First-principles data

B2CSe (R3m)
functional: LAK
mean electron mass: 0.52 m_e

orthorhombic sodium tellurite (100) surface (Pma2, orthorhombic), film 21.2 angstroms in thickness
functional: PBE
surface energy: 0.33 J/m2

δ-AuSn (P63/mmc), (10-10) surface, 15.0 Å film
functional: PBE
density of states within about 0.2 eV of the Fermi level: 0.425 states/eV per atom

sodium zinc antimonide, thin film exposing the (100) face, about 11 Å thick, with lithium in place of the outermost sodium
functional: PBEsol
remark: doubtful: the gap is so narrow that the bands may be crossed or inverted
calculated smallest direct gap: 0.058 eV

B20 cobalt monogermanide (001) surface (P213, cubic), film 9.2 angstroms in thickness
functional: PBE
work function: 4.20 eV

monoclinic Ni3Sn4 (001) surface (C2/m, monoclinic), film 5.0 angstroms in thickness
functional: PBEsol
mean distance to the nearest neighbour: 2.526 Å
distance between the film's outermost nuclei: 2.975 Å
shortest distance between two atoms: 2.505 Å

tetragonal Hf7ZrC8 (P4/mmm, tetragonal), S at the C position (site 1 of 4), x_S = 6.25%
functional: PBE
density of states within about 0.4 eV of the Fermi level: 0.167 states/eV per atom

AlB2-type ScB2 (P6/mmm)
functional: PBEsol
energy of formation: -0.89 eV/atom
measured: formation enthalpy = -63.3 kcal/mol, or -0.915 eV/atom (298 K)

tetragonal indium bismuthide (001) surface (P4/nmm, tetragonal), film 20.1 angstroms in thickness
functional: PBE
surface energy: 0.18 J/m2

B-tantala, N at the O position (site 1 of 3), x_N = 10%
functional: LDA
net spin moment of the cell: 1 μB
largest spin moment on one atom: 0.249 μB

rhombohedral tantalum hemicarbide (11-20) surface (R-3m, rhombohedral), film 7.7 angstroms in thickness
functional: PBEsol
work function: 3.96 eV

monoclinic Sc4AlGaN6 (010) surface (C2/m, monoclinic), film 13.8 angstroms in thickness
functional: PBEsol
ionization energy: 3.40 eV

hexagonal MoSeTe (P-6m2, hexagonal)
functional: rev-vdW-DF2
lattice constant a: 3.416 Å
lattice constant c: 13.54 Å

trigonal W2S3Te (P3m1, trigonal), neutral W vacancy (next to 3 S and 3 Te), 24-atom supercell, referenced to the pure elements
functional: PET-OMat-S (machine-learned potential)
remark: doubtful: it includes the strain energy of another functional's geometry
defect formation energy: 2.82 eV

orthorhombic RuRhCoAl3 (010) surface (Amm2, orthorhombic), film 4.1 angstroms in thickness
functional: LDA
work function: 5.03 eV

orthorhombic TiPBr (Pmmn, orthorhombic)
functional: PBE+D3(BJ)
volume: 21.4 Å³/atom

Mo (Im-3m), (110) surface, 15.5 Å film
functional: r2SCAN
mean distance to the nearest neighbour: 2.681 Å
distance between the film's outermost nuclei: 13.19 Å
shortest distance between two atoms: 2.646 Å

HgZnTe2 (R3m), (11-20) surface, 4.4 Å film
functional: PBEsol
electron affinity: 3.55 eV

CdSnSb2 (P3m1), (11-20) surface, 9.2 Å film
functional: PBEsol
surface energy: 0.35 J/m2

CaMgF4 (P4/mmm), Na substituting for Ca, 1 in 4
functional: PBE
substitution energy: 6.52 eV

monoclinic Ti3CrN4 (010) surface (C2/m, monoclinic), film 4.4 angstroms in thickness
functional: r2SCAN
density of states within about 0.2 eV of the Fermi level: 0.379 states/eV per atom
spin polarisation near the Fermi level: 18.30 %
largest spin moment on one atom: 2.004 μB

tetragonal SrAl4 (I4/mmm, tetragonal), neutral N in an interstitial position, Sr-rich environment, 25 atoms per supercell
functional: PBEsol+D3(BJ)
remark: doubtful: it includes the strain energy of another functional's geometry
defect formation energy: -1.19 eV

antifluorite dicalcium germanide, neutral Ge vacancy, supercell size: 48 atoms
functional: HSE06
net spin moment of the cell: 2 μB
largest spin moment on one atom: 0.021 μB

tin dioxide, thin film exposing the (110) face, approximately 7 Å thick
functional: LDA
electron affinity: 5.50 eV